DFT results

adatom of Al on free-standing puckered monolayer GeSe by HSE06 => most stable charge with Fermi level in mid gap 1 e, highest stable charge 1 e, lowest stable charge -1 e
substitutional Co on the Mo site next to Se vacancy in freestanding 2H-MoSe₂ monolayer by HSE06 (remark: a charge is only barely stable) => most stable charge with Fermi level in mid gap 0.00 e, highest stable charge 1 e, lowest stable charge -2 e
single Pd adatom on a freestanding 1T-SnSe₂ monolayer by HSE06 => most stable charge with Fermi level in mid gap 0.00 e, highest stable charge 1 e, lowest stable charge 0.00 e
Co substituting for Zr in free-standing monolayer 1T-ZrS₂ by dielectric-dependent range-separated hybrid r2SCAN (remark: a charge is only barely stable) => most stable charge with Fermi level in mid gap -1 e, highest stable charge 2 e, lowest stable charge -2 e